An antimony antisite on the indium site (Sb_In) in indium gallium antimonide (InGa2Sb3) (Cc, #9) was studied in r2SCAN+rVV10 with HSE06 band edges (remark: further charges may be stable), where its unpaired electron count at charge +2 equals 0.00 and its unpaired electron count at charge +1 equals 1.
The (0001) surface of CdI2-type GeI2 (P-3m1) (ending in I over Ge, from the bulk band edges) was studied in r2SCAN+rVV10, where its electron affinity (EA) equals 3.71 eV.